We ran r2SCAN+rVV10 on a loss peak (mostly the O-H stretch of OH bonded to three Ti) in the infrared difference spectrum (after less before, reacting groups only, field normal to the surface, 20 cm-1 line width) of the step O-H* + SiMe3(NMe2) → O-SiMe3* + HNMe2 on TiN(111) with a full layer of O on the sites of the next N layer and H on one O in three (computational cell 0.9 nm² in area) (remark: not checked against measurements; an idealized termination; the product may have lower forms) and found that its IR band strength lost per cell, taken as that of one line with the same peak amplitude is 44 km/mol. When diffusion of interstitial Sn in Ti2AlC [P63/mmc, #194] is calculated with optB86b-vdW on r2SCAN geometries (remark: not checked against measurements), the E_m in the (001) plane is 1.13 eV, the E_m (3D), upper bound is 9.41 eV and the dissolution energy of Sn at the rate-limiting saddle point (reference: bulk tin) is 1.38 eV. When a surface Ru atom (bonded to 9 Ru, and to C and Mo of the adsorbate; level with the adsorbate-free surface's top heavy atom) beside intact adsorbed Mo(C6H6)2 on clean Ru(0001) (at a coverage of 0.99/nm²) is calculated with r2SCAN+rVV10 (remark: partly dissociated, with a bond stretched by over 18%; at best metastable, as a reacted form is lower), the minimum bond distance r_min(Ru–Ru) is 2.60 Å, the Ru-Ru bond length (max) is 2.76 Å, the bond length between surface Ru and adsorbate C is 2.49 Å and the bond length between surface Ru and adsorbate Mo is 3.12 Å. We ran rev-vdW-DF2 on outward H migration at the mixed Si/Ti termination of C54-TiSi2(131) (axes a < b < c, the most weakly bound atom of an adsorbed layer of 9.5 H atoms/nm² (7 per cell), with the others left on the surface, from its most stable site 2.15 to 4.3 Å deep to that up to 2.15 Å deep) (remark: not checked against measurements) and found that its overall ΔE‡ (no ZPE correction) is 0.47 eV, its ZPE correction to E_a is -0.02 eV and its pre-exponential factor k_0 of the rate coefficient at 300 °C is 9.1e+12 s⁻¹. When the reaction Hdmap* → dmap* + H* on Al-terminated Ni2Al3(10-11) (Hdmap: 1-dimethylamino-2-propanol, dmap: 1-dimethylamino-2-propoxide) is calculated with rev-vdW-DF2 (remark: this method missed its lab check), the energy barrier for the surface reaction from the adsorbed initial state is 0.22 eV and the saddle-point energy with respect to the gaseous reactant is -1.13 eV. When the gas-phase dissociative electron attachment e⁻ + WCl5(NEt2) → WCl5⁻ + NEt2 is calculated with ωB97M-V//ωB97X-D3(BJ) (remark: not checked against measurements; far from the other functionals), the thermochemical reaction threshold ΔE(0 K) is -1.66 eV. We ran harmonic transition-state theory on RPBE//rev-vdW-DF2 on the transfer of one iodine atom from SiI3* to the surface, leaving SiI2*, on O-modified CoSi(100) (Co/Si-terminated, 7.7 preadsorbed O/nm²) (slab area 1.17 × 10⁻¹⁴ cm² per cell) (remark: the surface itself rearranges; the layer rearranges into a lower form than its reference; the layer has a lower arrangement that the search missed; the saddle has no imaginary mode on a rigid slab; counts from the reactant's rearranged layer) and found that its base-10 logarithm of the forward reaction rate constant in s⁻¹ at 200 °C is 8.8, its base-10 logarithm of the forward reaction rate constant in s⁻¹ at 300 °C is 9.4 and its base-10 logarithm of the forward reaction rate constant in s⁻¹ at 400 °C is 9.9. We ran DFT (PBEsol) on C on S's site in 2H-WS2 [P63/mmc] (2H polytype, at the measured lattice, charge -2, C3v symmetry, local vibrational mode: the highest of 3, 2-fold degenerate) and found that its harmonic frequency is 639 cm^-1. We ran r2SCAN with HSE06 band edges on K(Si) in Si2CN4 [Aea2, #41] (remark: a further charge may be stable) and found that its most positive stable charge is 3 e and its minimum stable charge state is -3 e. When the reaction 1/2 I2(g) → I(surface) on initially bare Au(100), after adsorbing 5.9 I per nm² (1.34 nm² cell) is calculated with r2SCAN+rVV10 (remark: this method missed its lab check), the ΔE_r averaged over coverage from 0 to this value is -1.45 eV and the mean ΔE_rxn from 3.0 nm⁻² up to this coverage is -1.35 eV. We ran r2SCAN+rVV10 on rev-vdW-DF2 geometries on an ordered monolayer of the carboxylic acid C12H22O2 (R-COOH → RCOO* + H*, R = undec-10-enyl, H* on a surface anion) on clean rutile SnO2(110) (surface density 2.33 molecules per nm², 1 in each cell) (remark: not checked against measurements; sensitive to the slab's thickness) and found that its energy of reaction per attached molecule starting from the unfunctionalised substrate and the gas (negative if downhill) is -3.69 eV. When the gas-phase dissociation BMe2(NC4H8) → BMe2 + NC4H8 (ligand: pyrrolidino) is calculated with CCSD(T)//ωB97X-D3(BJ) (remark: not checked against measurements), the BDE(0 K) is 5.37 eV. When a near-interface H interstitial at coherently strained Al0.25Ga0.75As on GaAs(001) (2.8 Å into the Al0.25Ga0.75As from interface 1, bonded to 1 As + 1 Ga at charge +1, bonded to 1 Al at charge -1) is calculated with DFT (r2SCAN) (remark: one site in one model; shallow levels aren't counted; its depth differs with its charge), the stable charge state at the VBM of GaAs is 1 e and the stable charge state at the CBM of GaAs is -1 e. When the Si(Al)–V(N) complex in AlN (charge +1, spin 1/2, about Cs symmetry, nucleus: N with 1 Si at 1.80 Å and 3 Al at 1.91 to 1.94 Å, 1.8 Å from the atom with the most spin) is calculated with hybrid DFT (HSE06), the isotropic hyperfine parameter A_iso of ¹⁴N is 18.7 MHz, the nitrogen-14 anisotropic hyperfine parameter (A∥ − a)/2 is 2.43 MHz, the quadrupolar coupling constant C_Q for nitrogen-14 is 0.96 MHz, the asymmetry of the EFG tensor is 0.12, the net unpaired spin inside the atomic Voronoi polyhedron is 0.051 electrons and the site-projected net spin of s character (PAW sphere) is 0.006 electrons. We ran DFT (r2SCAN) on AlAs [F-43m] (in shear on (001) along [110], other stresses relaxed) and found that its d_min(Al–As) at peak stress (neighbor pairs of the unstrained lattice) is 2.36 Å and its largest separation of initially neighbouring aluminum and arsenic atoms at the highest stress reached is 2.72 Å. When single-layer GaTe with a GaSe-type structure stacked on polar single-layer α-In2Se3 (1×1 over 1×1 cells, lattice matched by straining the polar layer, polar layer's dipole directed away from GaSe-type GaTe at its sixfold side) is calculated with optB86b-vdW (remark: not checked against measurements; sensitive to the choice of valence shells), the energy per unit area required to separate the layers is 21.43 meV/Å^2 and the interlayer separation measured between the facing planes of atoms is 3.010 Å. When In on Zr's site in HfZrO4 [P-1] (an ordered alloy) is calculated with hybrid DFT (HSE06) (remark: a charge may not be stable; a further charge may be stable; not checked against measurements), the most positive stable charge is 1 e. When oxygen interstitial in low-density a-InGaZnO4 with a density of 5.53 g cm⁻³ (avg. over sites) is calculated with DFT (r2SCAN) (remark: a learned potential made the glass; not checked against measurements; it may sooner change its charge at most sites; a lower hop is often missed), the lowest single-hop barrier (charge 0, the O-O bond passes to another pair of O) is 1.15 eV. We ran hybrid DFT (HSE06) on hydrogen interstitial close to the amorphous Al2O3/amorphous SiO2 interface (on the a-SiO2 side, 4.3 Å from interface 2, bonds: 1 O at charge +1, 1 Si at charge -1) (remark: one site in one model; its rebonding leaves an atom further out short of a bond; the H stays a proton, with its electrons on the stack's own atoms; its depth differs with its charge; this method missed its lab check) and found that its U_eff = E(q+1) + E(q−1) − 2E(q) at q = 0 is -1.13 eV. When a Zn atom (bonded to 5 O; 3.84 Å from the defect) at an O vacancy (charge +2; the missing O was bonded to 1 Ga and 3 Zn; nearest metals Zn at 1.8 Å, Zn at 2.1 Å, Zn at 2.3 Å, Ga at 2.5 Å and Zn at 3.2 Å) in amorphous Ga-Zn oxide (Ga:Zn = 1:5) is calculated with HSE06 on r2SCAN geometries (remark: such values missed their lab check; a learned potential made the glass), the nuclear quadrupole coupling constant C_Q of ⁶⁷Zn is 12.0 MHz. When the reaction Ti(OiPr)4 → Ti(OiPr)3* + OiPr* (dissociative adsorption) on unpassivated monoclinic HfO2(-111) surface (slab model with a 1.31 nm² lateral cell) is calculated with ωB97M-V//r2SCAN+rVV10 (remark: not checked against measurements), the pre-reaction adsorption energy, negative when bound is -4.18 eV, the product energy referenced to the separated reactants is -4.15 eV and the reaction energy relative to the separated reactants, product at the best site found is -4.21 eV. When the etch reaction MgF2(s) + C2H6(g) → MgF(C2H5)(g) + HF(g) of bulk MgF2 [P42/mnm] is calculated with r2SCAN+rVV10, the total reaction energy per atom removed is 6.60 eV. We ran DFT (r2SCAN) on a Ga atom (bonded to 4 O at 1.81 to 1.86 Å) in a-InGaZnO (In:Ga:Zn = 1:3:6) (pristine, quenched model 8) (remark: such values missed their lab check; a learned potential made the glass) and found that its C_Q(⁷¹Ga) is 17.6 MHz and its asymmetry η_Q of the quadrupole coupling tensor is 0.57. We ran DFT (r2SCAN) on a Ga atom (neighbours O at 1.83, 1.88 and 1.94 Å; nearest metal Zn at 2.96 Å; 1.9 Å from the defect) with the most spin in its sphere at an O vacancy (charge +1; the missing O was bonded to 3 Ga; nearest metals Ga at 1.8 Å, Ga at 1.9 Å, Ga at 2.2 Å, Zn at 2.8 Å and Ga at 3.5 Å) in a-InGaZnO (In:Ga:Zn = 1:2:1) (remark: not checked against measurements; a learned potential made the glass; this method's Ga and In couplings were 30 to 70% too small in two measured radicals; the isotropic part lacks core polarization; this form is never the stable one in HSE06) and found that its a_iso for ⁶⁹Ga is 2622 MHz, its ⁶⁹Ga principal HFCC (smallest in magnitude) is 2541 MHz, its gallium-69 principal hyperfine parameter A of intermediate magnitude is 2545 MHz and its ⁶⁹Ga hyperfine principal value (largest in magnitude) is 2779 MHz. We ran r2SCAN+rVV10 on the band of the antisymmetric Ru-C stretch of C bonded to O and Ru (mixed with the skeletal bend at C bonded to three C and Ru; one mode per cell) at the reacting site after the step Ru(dmbd)(CO)3 → Ru(dmbd)(CO)2* + CO (dmbd = 2,3-dimethylbutadiene) on (0001)-oriented β-Si3N4 with 6.0 NH2 and 6.0 NH surface species per nm² (computational cell 1.5 nm² in area) (remark: the product may have lower forms; less sure, as it couples to atoms that were held) and found that its proportion of the band due to the named motion is 40 %. We ran RPBE//rev-vdW-DF2 on the elementary step HCHO* → HCO* + H* on the Ir(111) surface precovered by 2.5 Me-amd nm⁻² (1.61 nm² cell, Me-amd: N,N'-dimethylacetamidinate) and found that its energy barrier for the surface reaction from the adsorbed initial state is 0.11 eV and its transition-state energy relative to the separately adsorbed products is 0.67 eV. When the protonolysis reaction GeH2(NH2)2(g) + NH3(g) → GeH(NH2)3(g) + H2(g) is calculated with ωB97X-D3(BJ), the Ge-N bond length in the first product (bond formed by the reaction) is 1.83 Å, the Mayer bond order (MBO) of the newly formed Ge–N bond in the first product is 1.08, the q_Ge (Hirshfeld, product 1) is 0.47 e, the r(H-H) for the newly formed bond in product 2 is 0.76 Å and the Mayer bond order of the new H-H bond in the second product is 1.00. We ran r2SCAN+rVV10 on a surface C atom (bonded to 3 C, and to C of the adsorbate; 0.1 Å above the adsorbate-free surface's top heavy atom; one of 2 alike) beside reacted acetylacetone (enol) (split into C5H7O2 (on C) and H (on C)) on symmetrically dimerized bare diamond(100)(2×1) surface (at a coverage of 0.99/nm²) (remark: other products may be lower) and found that its minimum bond distance r_min(C–C) is 1.52 Å, its C-C bond length (max) is 1.62 Å and its bond distance r(C–C) to the adsorbate is 1.51 Å. We ran DFT (r2SCAN) on an O vacancy near the interface of amorphous HfO2 on amorphous Al2O3 (4.1 Å into the amorphous HfO2 from interface 1, at a site bonded to 3 Hf) (remark: one site in one model; the glass itself may hold the carrier; the same calculation in HSE06 missed its lab check) and found that its E_t − E_v (0/-1), a-HfO2 is 4.11 eV and its E_t − E_v (-1/-2), a-HfO2 is 4.31 eV. When one impact of a neutral 25 eV He atom on clean W(100) (normally incident, aimed 1.18 Å from one top-layer W atom and 1.79 Å from another, substrate temperature 0 K, depths relative to the highest substrate atom, negative above it) is calculated with r2SCAN molecular dynamics (remark: one trajectory, not a mean), the depth z of the projectile 0.4 fs into the simulation is -3.27 Å, the depth z of the projectile 2.3 fs into the simulation is -2.62 Å, the depth z of the projectile 4.1 fs into the simulation is -1.97 Å, the depth z of the projectile 6 fs into the simulation is -1.32 Å, the depth z of the projectile 8 fs into the simulation is -0.68 Å and the depth z of the projectile 10.3 fs into the simulation is -0.06 Å. When an F atom (bonded to Si; one of 2 alike) of intact adsorbed SiF4 on hydroxylated (001) surface of anatase TiO2 with 4.7 terminal OH groups per nm² (at a coverage of 0.78/nm²) is calculated with PBEsol ΔSCF on r2SCAN+rVV10 geometries (remark: not checked against measurements; the real surface's full reconstruction is left out), the F 1s XPS chemical shift referenced to the F atom bonded to Si in the free SiF4 molecule is -2.52 eV. When Sb_i in a-SiBCN:H (8% H) (charge +4, Fermi level at the gap centre, ⟨lowest-energy site⟩ averaged over the simulation cells) is calculated with DFT (r2SCAN) (remark: not checked against measurements; the glass is a bond-switching model; the guest binds to a flaw of the glass in some cells; the glass settled further in some cells), the solution energy with bulk antimony as the reference state is 6.02 eV and the solution energy (atomic Sb reference) is 3.48 eV.